Simulation summary

Crystal & Symmetry & System & Functional & Remark & Result \\
\hline
TiHfS$_2$Se$_2$ & #12 & - & PBEsol+SOC & - & DOS near E$_F$ (about ±0.2 eV) 0.140 states/eV per atom \\
ordered YP$_{0.25}$Sb$_{0.75}$ & #65 & - & HSE06 & - & DOS near E$_F$ (about ±0.2 eV) 0.089 states/eV per atom \\
AgCuZr & #107 & - & r2SCAN & - & DOS near E$_F$ (about ±0.2 eV) 0.509 states/eV per atom; ⟨v$_F$⟩ 2.761 10⁵ m/s; Drude ħω_p (rms average over x, y and z) 2.618 eV; basal-plane Drude plasma energy ħω_p 2.966 eV; intraband plasma frequency ω$_p$ (E ∥ c) 1.725 eV; direction-averaged ρλ 23.86 10⁻¹⁶ Ω m² \\
SnAg$_4$Sb & #123 & (110) in-plane biaxial strain of +1.5%, no out-of-plane cell relaxation & PBEsol+SOC & - & DOS near E$_F$ (about ±0.2 eV) 0.342 states/eV per atom \\
Ag$_2$RhTi & #139 & at 3 GPa & PBEsol & - & DOS near E$_F$ (about ±0.2 eV) 0.412 states/eV per atom; ⟨v$_F$⟩ 4.084 10⁵ m/s \\
GaZnLa & #129 & - & WC & - & DOS near E$_F$ (about ±0.2 eV) 0.743 states/eV per atom \\
YO & #194 & - & r2SCAN & - & DOS near E$_F$ (about ±0.2 eV) 0.311 states/eV per atom; Drude ħω_p (rms average over x, y and z) 4.552 eV; basal-plane Drude plasma energy ħω_p 3.079 eV; intraband plasma frequency ω$_p$ (E ∥ c) 6.572 eV; direction-averaged ρλ 14.55 10⁻¹⁶ Ω m²; basal-plane ρλ 32.15 10⁻¹⁶ Ω m² \\
MgIr$_3$ & #65 & - & HSE12 & - & DOS near E$_F$ (about ±0.2 eV) 0.462 states/eV per atom; ⟨v$_F$⟩ 7.113 10⁵ m/s \\
InAlCd$_4$Sr$_2$Si$_2$ & #5 & - & r2SCAN+D4 & - & DOS near E$_F$ (about ±0.2 eV) 0.213 states/eV per atom \\
In$_3$AuBa$_2$ & #8 & - & optB86b-vdW & - & DOS near E$_F$ (about ±0.2 eV) 0.677 states/eV per atom \\
WRuCoNi & Pmmm & +3% biaxial strain in the (001) plane & r2SCAN & - & DOS near E$_F$ (about ±0.2 eV) 0.692 states/eV per atom; ⟨v$_F$⟩ 3.540 10⁵ m/s; spin polarisation near the Fermi level 23.61 %; max. atomic spin moment m$_s$ 1.418 μB; strain energy E$_s$ 27.09 meV atom⁻¹; direction-averaged in-plane stress σ$_{ip}$ (positive for tension) 10.42 GPa \\
Pt$_3$W & #139 & at 5 GPa & WC & - & DOS near E$_F$ (about ±0.2 eV) 0.683 states/eV per atom; ⟨v$_F$⟩ 4.257 10⁵ m/s \\
PtZrGe & #187 & - & HSE06 & - & DOS near E$_F$ (about ±0.2 eV) 0.287 states/eV per atom; ⟨v$_F$⟩ 7.033 10⁵ m/s \\
PtTe$_3$ & #123 & - & LDA & - & DOS near E$_F$ (about ±0.2 eV) 0.519 states/eV per atom \\
AgSbS & Pmn21 & on the lattice of CuSbS & WC & - & DOS near E$_F$ (about ±0.2 eV) 0.306 states/eV per atom \\
HfZrRu2Sn2 & P-4m2 & - & PBEsol & - & DOS near E$_F$ (about ±0.2 eV) 1.548 states/eV per atom \\
Sr3ZnMg3Si2 & P-62m & on the lattice of Sr3ZnAl3Si2 & HSE06 & - & DOS near E$_F$ (about ±0.2 eV) 0.526 states/eV per atom \\
NiIrBa$_2$ & #160 & - & vdW-DF2 & - & DOS near E$_F$ (about ±0.2 eV) 1.175 states/eV per atom; ⟨v$_F$⟩ 1.828 10⁵ m/s; max. atomic spin moment m$_s$ 0.000 μB \\
Al$_2$At$_3$ & #141 & with the lattice vectors of Tl$_2$At$_3$ & LDA & doubtful: the k-mesh, or the interpolation on it, may be too coarse & DOS near E$_F$ (about ±0.2 eV) 0.262 states/eV per atom \\
3R-Ta$_2$CS$_2$ & - & - & r2SCAN+D3(BJ) & - & DOS near E$_F$ (about ±0.2 eV) 0.263 states/eV per atom \\
Al$_2$In$_2$N$_3$As & #6 & (001) in-plane biaxial strain of -3%, no out-of-plane cell relaxation & r2SCAN+SOC & - & DOS near E$_F$ (about ±0.2 eV) 0.106 states/eV per atom; strain energy E$_s$ 27.24 meV atom⁻¹; direction-averaged in-plane stress σ$_{ip}$ (positive for tension) -10.12 GPa \\
PtVSi & #194 & - & HSE06 & - & DOS near E$_F$ (about ±0.2 eV) 0.213 states/eV per atom; spin polarisation near the Fermi level -9.85 %; max. atomic spin moment m$_s$ 2.387 μB \\
CuZnTiHf & #99 & with the lattice vectors of HfTiAuCu & optB88-vdW & - & DOS near E$_F$ (about ±0.2 eV) 0.431 states/eV per atom; ⟨v$_F$⟩ 4.190 10⁵ m/s \\
L12 Rh$_3$Nb & - & -2% (111) biaxial strain & HISS & - & DOS near E$_F$ (about ±0.2 eV) 0.309 states/eV per atom; ⟨v$_F$⟩ 7.621 10⁵ m/s; strain energy E$_s$ 25.38 meV atom⁻¹; direction-averaged in-plane stress σ$_{ip}$ (positive for tension) -15.14 GPa \\